[r2SCAN+U] SrMn(AsO4)2 [C2/m, no. 12]: Curie–Weiss temperature = -26 K